We ran DFT-r2SCAN on neutral V$_\text{Ca}$ in distorted antiperovskite Ca$_{3}$AsN (lattice site 8d, (x, y, z) = (0.22, 0.02, 0.72), μ_Ca at the Ca-rich limit) and found that its defect formation energy without geometry optimisation is 5.08 eV and its change in net magnetisation is 0.0 Bohr magnetons. When a neutral Ru vacancy in Mn2RuSi (F-43m) (Ru-rich) is calculated with DFT-r2SCAN, the defect formation energy without geometry optimisation is 1.98 eV and the change in net magnetisation is 4.4 Bohr magnetons. When neutral V$_\text{La}$ in stillwellite-type LaSiBO$_{5}$ (P3$_{1}$, No. 144) (at the La-rich extreme) is calculated with DFT-r2SCAN, the defect formation energy without geometry optimisation is 17.05 eV and the change in net magnetisation is 1 Bohr magnetons. When a neutral Fe vacancy in ScFe6Ge4 (R-3m) (Fe-rich) is calculated with DFT-r2SCAN, the defect formation energy without geometry optimisation is 1.27 eV and the change in net magnetisation is 3 Bohr magnetons. When a neutral La vacancy in LaZnSn (P63/mmc) (site 2b at 0 0 0.25, La-rich) is calculated with DFT-r2SCAN, the defect formation energy without geometry optimisation is 4.32 eV. When neutral V$_\text{Cl}$ in hexagonal La$_{4}$NS$_{3}$Cl$_{3}$ (P6$_{3}$mc, No. 186) (at the Cl-rich extreme) is calculated with DFT-r2SCAN, the defect formation energy without geometry optimisation is 4.47 eV and the change in net magnetisation is 1 Bohr magnetons. When a neutral Se vacancy in Ag2CdSnSe2S2 (Fmm2) (Se-rich) is calculated with r2SCAN+rVV10, the defect formation energy without geometry optimisation is 2.60 eV and the change in net magnetisation is 0.0 Bohr magnetons. When neutral V$_\text{Ni}$ in L12 Ni$_{3}$Cu (at the Ni-rich extreme) is calculated with DFT-r2SCAN, the defect formation energy without geometry optimisation is 1.46 eV and the change in net magnetisation is -0.3 Bohr magnetons. When a neutral O vacancy in RuO2 (P42/mnm) (O-rich) is calculated with DFT-r2SCAN, the defect formation energy without geometry optimisation is 4.07 eV and the change in net magnetisation is 0.8 Bohr magnetons. We ran DFT-r2SCAN on a neutral Hf vacancy in Hf4FeIr3 (I4/mmm) (Hf-rich) (remark: ends as Ir on Hf's site beside a vacancy of Ir) and found that its defect formation energy without geometry optimisation is 3.32 eV and its change in net magnetisation is -1.9 Bohr magnetons. When neutral V$_\text{Ag}$ in L21 YAg$_{2}$In (at the Ag-rich extreme) is calculated with DFT-r2SCAN, the defect formation energy without geometry optimisation is 0.63 eV and the change in net magnetisation is 0.0 Bohr magnetons. We ran DFT-r2SCAN on a neutral Y vacancy in Y3Pd5 (Cmcm) (site 4c at 0 0.12 0.25, Y-rich) and found that its defect formation energy without geometry optimisation is 3.91 eV and its change in net magnetisation is 0.0 Bohr magnetons.